Within B3LYP-D4/C-PCM with no outer waters, [Sn(H3SiO4)(OH)5]2- (solvent: water) (octahedral, singlet, ligand bound by 1 O, protonated at O ×3; ligand, in any protonation state: silicate) is found to have a Sn-O(ligand) coordination bond length of 2.105 Å, a min. bond length (Sn-OH) of 2.070 Å and a longest Sn–O(hydroxo) distance of 2.118 Å.